Simulation summary

intact Al–O bond near the interface of non-crystalline Al2O3 on a monolayer of MoS2, 2.1 Å into the amorphous Al2O3 from interface 1, total charge 0, reaction: Al-O + H2 → Al-H + H-O / HSE06+D3(BJ) (remark: one path at one site in one model; may include a change elsewhere in the stack; the end differs between HSE06 and r2SCAN; not checked against measurements) / EFS − E(site⁰) − E(H2, gas) 0.94 eV
oxygen vacancy (V_O) close to the interface between amorphous ZrO2 and amorphous Al2O3, 1.8 Å into the amorphous ZrO2 from interface 1, total charge 0, reaction: the O vacancy + H2 → 2 H on its cations / r2SCAN (remark: one path at one site in one model; not checked against measurements) / EFS − E(site⁰) − E(H2, gas) -0.93 eV
oxygen vacancy near the interface of silicon (001) with HfO2, 1.1 Å into the amorphous HfO2 from interface 1, the upper (001) face of Si against HfO2, total charge 0, reaction: the O vacancy + H2 → 2 H on its cations / HSE06 (remark: one path at one site in one model; the bonds that change differ from those named; an end point may not be fully relaxed; the path dips below its end; not checked against measurements) / EFS − E(site⁰) − E(H2, gas) 0.01 eV